{"formula": "Se2 V1", "sg": "P6_3/mmc", "xc": "r²SCAN+rVV10", "exfoliation energy [meV/Å²]": 21.65}
{"formula": "Nb1 Ta2 Te6", "sg": "C2/m", "xc": "r²SCAN+D4", "exfoliation energy [meV/Å²]": 21.91}